rhombohedral LaGaO3 (R-3c) by r2SCAN → ρ 7.23 g/cm³, formation energy with respect to competing phases -15 meV/atom, cohesive energy Ec 6.02 eV/atom; vs expt.: LaGaO3 (perovskite, Pnma): density = 7.208 g/cm³ (from unit-cell volume)
TlCo4S4 (Cmmm) by r2SCAN → max. atomic moment 1.94 μ_B, μ0M 0.14 T, absolute DOS spin polarization at EF 58 %, energy by which FM order is favored over the best competing order -16.8 meV per magnetic atom